First-principles data

## tetragonal Nb2RuPt [P4/mmm, No. 123], neutral niobium antisite on the platinum site (NbPt), vs. pure elements, 32 atoms/cell
PET-OMAD-S (machine-learned potential) results
formation energy: 1.06 eV

## hexagonal ordered W0.5Mo0.5Te2 [P-6m2, No. 187], neutral molybdenum vacancy defect (VMo), vs. pure elements, 24 atoms/cell
PET-OMAD-S (machine-learned potential) results
remark: doubtful: it includes the strain energy of another functional's geometry
formation energy: 2.73 eV

## zinc-blende InSb [F-43m], neutral In interstitial, 32-atom cell, Sb-rich
GGA-PBEsol results
remark: doubtful
formation energy: 1.30 eV

## tetragonal In2AlAs3 [I-4m2, No. 119], neutral indium vacancy defect (VIn), vs. pure elements, 30 atoms/cell
r2SCAN meta-GGA results
formation energy: 4.00 eV

## trigonal ordered Sn0.25Ge0.75 [P3m1, No. 156], neutral tin vacancy defect (VSn) (next to 1 Ge and 3 Sn), 36-site supercell, μ_Sn at the Sn-rich limit
GGA-PBEsol results
formation energy: 0.14 eV

## CaTiB4C4 [P4/m], neutral Ti vacancy, 40-atom cell, from the pure elements
PET-MAD-S 1.6 (machine-learned potential) results
formation energy: 2.71 eV

## rhombohedral ordered Ga0.5Al0.5Sb [R3m, No. 160], neutral gallium vacancy defect (VGa), vs. pure elements, 28 atoms/cell
PBE+D3(BJ) results
remark: doubtful: it includes the strain energy of another functional's geometry
formation energy: 2.17 eV

## fcc Ir [Fm-3m, No. 225], neutral carbon interstitial defect (C_i), vs. pure elements, 27 atoms/cell
r2SCAN meta-GGA results
remark: doubtful
formation energy: 2.87 eV

## thiospinel LiTi2S4, neutral titanium antisite on the lithium site (TiLi), vs. pure elements, 28 atoms/cell
GGA-PBE results
remark: doubtful: it includes the strain energy of another functional's geometry
formation energy: 0.90 eV

## MgZnCl4 [P2/m], neutral Zn vacancy, 24-atom cell, from the pure elements
PET-OMat-S+D3(BJ) (machine-learned potential) results
formation energy: 5.31 eV

## orthorhombic Cs2Rb [Fmmm, No. 69], neutral cesium vacancy defect (VCs), 27-site supercell, μ_Rb at the Rb-rich limit
GGA-PBEsol results
formation energy: 0.32 eV

## SnPbSSe, neutral tin antisite on the lead site (SnPb) in a sheet, vs. pure elements, 36 atoms/cell
DFT-LDA results
formation energy: 0.05 eV